Computed values

At the transition-state theory on HSE06-D3(BJ)//r2SCAN+rVV10 level, trimethoxy(propyl)silane adsorbed on amorphous HfO$_2$ with 6.7 OH per 100 Å² of surface (1.19 nm² cell, gas at 10 Pa) (remark: not checked against measurements; one patch of a glass that a learned potential made) shows a common logarithm of the fraction of sites occupied by the intact molecule at equilibrium at 250 °C, disregarding reactions of -1.9.
According to transition-state theory on optB88-vdW//r2SCAN+rVV10, Mo(CO)6 adsorbed on a full inhibitor layer of pyrrole (bound by pyrrole → C4H4N* + ½ H2; 4.7 per nm²), less one molecule per cell, on clean tungsten (110) surface (1.48 nm² cell, gas at 10 Pa) (remark: not checked against measurements; with estimated vibrations) has a common logarithm of the fraction of sites occupied by the intact molecule at equilibrium at 250 °C, disregarding reactions of -5.5.
At the transition-state theory on r2SCAN+rVV10 level, RuO4 adsorbed on a full inhibitor layer of HCOOH (bound by HCOOH → CHO2* + ½ H2; 7.6 per nm²) on bare Ru(0001) (1.57 nm² cell, gas at 10 Pa) (remark: not checked against measurements; with estimated vibrations) shows a common logarithm of the fraction of sites occupied by the intact molecule at equilibrium at 250 °C, disregarding reactions of 0.0.
At the transition-state theory on HSE06-D3(BJ)//r2SCAN+rVV10 level, Mo(CO)6 adsorbed on a full inhibitor layer of CF3COOH (bound by CF3COOH + OH* → C2O2F3* + H2O; 3.4 per nm²), less one molecule per cell, on amorphous SiO$_2$ with 4.1 OH per 100 Å² of surface (1.45 nm² cell, gas at 10 Pa) (remark: not checked against measurements; one patch of a glass that a learned potential made; the slab has a lower form; with estimated vibrations) shows a common logarithm of the fraction of sites occupied by the intact molecule at equilibrium at 250 °C, disregarding reactions of -7.4.
According to transition-state theory on rev-vdW-DF2//r2SCAN+rVV10, MoCl5 adsorbed on a full inhibitor layer of trimethoxy(phenyl)silane (bound by SiPh(OMe)3 → SiC8H11O2* + CH3O*; 1.1 per nm²), less one molecule per cell, on clean TiN(100) (1.78 nm² cell, gas at 10 Pa) (remark: not checked against measurements; with estimated vibrations) has a common logarithm of the fraction of sites occupied by the intact molecule at equilibrium at 400 °C, disregarding reactions of 0.0.
According to transition-state theory on rev-vdW-DF2//r2SCAN+rVV10, tricarbonyl(trimethylenemethane)ruthenium adsorbed on a full inhibitor layer of 1,3-dimethylimidazol-2-ylidene (bound by IMe → C5H7N2* + ½ H2; 3.4 per nm²), less one molecule per cell, on clean copper (111) surface (1.48 nm² cell, gas at 10 Pa) (remark: not checked against measurements; with estimated vibrations) has a common logarithm of the fraction of sites occupied by the intact molecule at equilibrium at 250 °C, disregarding reactions of -10.5.
According to transition-state theory on rev-vdW-DF2//r2SCAN+rVV10, bis(ethylcyclopentadienyl)ruthenium adsorbed on a full inhibitor layer of acetylacetone (enol) (bound by Hacac + OH* → C5H7O2* + H2O; 2.8 per nm²), less one molecule per cell, on Cu$_2$O(100) with 5.6×10¹⁴ cm⁻² bridging OH (copper native oxide model) (1.43 nm² cell, gas at 10 Pa) (remark: not checked against measurements; with estimated vibrations) has a common logarithm of the fraction of sites occupied by the intact molecule at equilibrium at 250 °C, disregarding reactions of -7.8.
According to transition-state theory on rev-vdW-DF2//r2SCAN+rVV10, dicarbonyl(methylcyclopentadienyl)(nitrosyl)molybdenum adsorbed on β-Si$_3$N$_4$(0001) with 6.0 × 10¹⁴ cm⁻² OH and 6.0 × 10¹⁴ cm⁻² NH (1.50 nm² cell, gas at 10 Pa) (remark: not checked against measurements; the slab has a lower form) has a common logarithm of the fraction of sites occupied by the intact molecule at equilibrium at 250 °C, disregarding reactions of -8.5.
According to transition-state theory on optB88-vdW//r2SCAN+rVV10, MoCl5 adsorbed on a full inhibitor layer of aniline (bound by aniline → aniline*; 1.8 per nm²) on clean platinum (111) surface (1.67 nm² cell, gas at 10 Pa) (remark: not checked against measurements; with estimated vibrations) has a common logarithm of the fraction of sites occupied by the intact molecule at equilibrium at 400 °C, disregarding reactions of 0.0.
According to transition-state theory on rev-vdW-DF2//r2SCAN+rVV10, H2O adsorbed on a full inhibitor layer of 3-hexyne (bound by hexyne + H* → C6H11*; 2.7 per nm²) on amorphous TiO$_2$ with 4.1 OH per 100 Å² of surface (1.46 nm² cell, gas at 10 Pa) (remark: r2SCAN+rVV10 missed its lab check on layers' densities and losses; one patch of a glass that a learned potential made) has a common logarithm of the fraction of sites occupied by the intact molecule at equilibrium at 250 °C, disregarding reactions of -5.5.
According to transition-state theory on HSE06-D3(BJ)//r2SCAN+rVV10, Hf(NO3)4 adsorbed on AlN(0001), with NH2 on three in four of the top Al atoms and NH3 on the rest (1.00 nm² cell, gas at 10 Pa) (remark: not checked against measurements; the adsorbed molecule has a nearly broken bond; the polar slab has an unscreened field) has a common logarithm of the fraction of sites occupied by the intact molecule at equilibrium at 250 °C, disregarding reactions of -9.0.
At the transition-state theory on rev-vdW-DF2//r2SCAN+rVV10 level, MoOCl4 adsorbed on bare Co(0001) (0.84 nm² cell, gas at 10 Pa) (remark: this method missed its lab check on desorption; the adsorbed molecule has a nearly broken bond) shows a common logarithm of the fraction of sites occupied by the intact molecule at equilibrium at 250 °C, disregarding reactions of 0.0.
According to transition-state theory on optB88-vdW//r2SCAN+rVV10, bis(ethylcyclopentadienyl)ruthenium adsorbed on bare WC(0001), ending in W (0.88 nm² cell, gas at 10 Pa) (remark: not checked against measurements; crowded by its periodic images; the adsorbed molecule has a nearly broken bond) has a common logarithm of the fraction of sites occupied by the intact molecule at equilibrium at 250 °C, disregarding reactions of 0.0.
According to transition-state theory on ωB97M-V//r2SCAN+rVV10, W(CO)6 adsorbed on a full inhibitor layer of (dimethylamino)trimethylsilane (bound by SiMe3(NMe2) + H* → SiC3H9* + C2H7N; 2.7 per nm²), less one molecule per cell, on amorphous Al2O3 with 7.2 OH per nm² (1.11 nm² cell, gas at 10 Pa) (remark: not checked against measurements; one patch of a glass that a learned potential made; the slab has a lower form; with estimated vibrations) has a common logarithm of the fraction of sites occupied by the intact molecule at equilibrium at 250 °C, disregarding reactions of -6.2.
At the transition-state theory on rev-vdW-DF2//r2SCAN+rVV10 level, MoO2Cl2 adsorbed on a full inhibitor layer of methanethiol (bound by MeSH → CH3S* + ½ H2; 7.8 per nm²), less one molecule per cell, on clean molybdenum (110) surface (1.54 nm² cell, gas at 10 Pa) (remark: not checked against measurements; the inhibitors move aside, over an unknown barrier; with estimated vibrations) shows a common logarithm of the fraction of sites occupied by the intact molecule at equilibrium at 400 °C, disregarding reactions of 0.0.
At the transition-state theory on r2SCAN+rVV10 level, bis(dimethylamino)dimethylsilane adsorbed on amorphous Ta$_2$O$_5$ with 4.7 OH per 100 Å² of surface (1.27 nm² cell, gas at 10 Pa) (remark: not checked against measurements; one patch of a glass that a learned potential made; the slab has a lower form) shows a common logarithm of the fraction of sites occupied by the intact molecule at equilibrium at 250 °C, disregarding reactions of -3.0.
According to transition-state theory on rev-vdW-DF2//r2SCAN+rVV10, MoO2Cl2 adsorbed on a full inhibitor layer of butanethiol (bound by BuSH + OH* → C4H9S* + H2O; 5.2 per nm²), less one molecule per cell, on amorphous InGaZnO4 with 6.9 OH per nm² (1.16 nm² cell, gas at 10 Pa) (remark: not checked against measurements; one patch of a glass that a learned potential made; the slab has a lower form; with estimated vibrations) has a common logarithm of the fraction of sites occupied by the intact molecule at equilibrium at 400 °C, disregarding reactions of -10.7.